{"formula": "SrPtAuIn", "sg": "R3m", "xc": "PBEsol", "elastic constant C13 [GPa]": 28.50, "elastic constant C33 [GPa]": 65.96, "elastic constant C44 [GPa]": 20.37, "Drude plasma energy (mean over directions) [eV]": 5.689, "Drude plasma energy (in the basal plane) [eV]": 6.524, "Drude plasma energy (along c) [eV]": 3.457}